DFT results

TaMn₄Zn (space group F4̄3m), point defect Mn_Zn×, 24-atom supercell
functional: HSE
remark: doubtful
average DOS within approximately ±0.4 eV of the Fermi level: 0.500 states/eV per atom
total spin moment m_s of the cell: 39.39 μ_B

ordered In₁.₅Al₁.₅N₂As (space group Cm)
functional: HSEsol
average DOS within approximately ±0.4 eV of the Fermi level: 0.055 states/eV per atom

ZrPd4Zn5 (space group P4/mmm)
functional: HSE
average DOS within approximately ±0.4 eV of the Fermi level: 0.334 states/eV per atom

Y₄ZnN₃ (space group P6₃/mmc)
functional: GGA-PBEsol
average DOS within approximately ±0.4 eV of the Fermi level: 0.438 states/eV per atom

Zn₃Al (space group P4/mmm), point defect Ag_Zn (next to 4 Al and 8 Zn), substituted fraction x = 1/24
functional: vdW-DF3-opt1
average DOS within approximately ±0.4 eV of the Fermi level: 0.295 states/eV per atom

Mg₃YCu₈ (space group P1), point defect V_Mg× (next to 12 Cu, 1 Mg and 3 Y), 36-atom supercell
functional: r²SCAN
average DOS within approximately ±0.4 eV of the Fermi level: 0.450 states/eV per atom

ordered Hf₀.₅Zr₀.₅NbN₂ (space group P3m1), point defect Bi_Nb (site 1 of 2), substituted fraction x = 1/8
functional: r²SCAN
average DOS within approximately ±0.4 eV of the Fermi level: 0.254 states/eV per atom

NbMoN₂ (space group P6₃/mmc), point defect F_N, doped with 25% fluorine
functional: r²SCAN
average DOS within approximately ±0.4 eV of the Fermi level: 0.357 states/eV per atom

ordered InP₀.₈As₀.₂ (space group C2/m), point defect V_In× (site 1 of 3), 30-atom supercell
functional: HSE
average DOS within approximately ±0.4 eV of the Fermi level: 0.457 states/eV per atom

Zr₂PS₂ (space group R3̄m)
functional: vdW-DF-cx
average DOS within approximately ±0.4 eV of the Fermi level: 0.346 states/eV per atom

HfGaAl (space group P4/nmm)
functional: HSE
average DOS within approximately ±0.4 eV of the Fermi level: 0.346 states/eV per atom

Ba₃Sc₂O₇ (space group I4/mmm), point defect Liᵢ×, 60-atom supercell
functional: r²SCAN
remark: doubtful: a missing or small moment may come from starting with too little spin, or none
average DOS within approximately ±0.4 eV of the Fermi level: 0.908 states/eV per atom